First-principles data

At the DFT-HSE06 level, the (110) face of Ag3RbTe2 in C2/m (8.7 Å film) shows a valence band maximum below the vacuum level of 4.18 eV.
According to DFT-HSE06, an As_Sb center (5-fold site) in a sheet of InSb2S4F (1 in 8) (remark: doubtful) has a valence band maximum below the vacuum level of 6.44 eV.
According to DFT-PBEsol, the (010) face of PtLa2MgO6 in P21/c (8.5 Å film) has a valence band maximum below the vacuum level of 5.13 eV.
At the DFT (LDA) level, the (11-20) surface of Ga4NP2As in P3m1 (7.4 Å film) shows a valence band maximum below the vacuum level of 5.34 eV.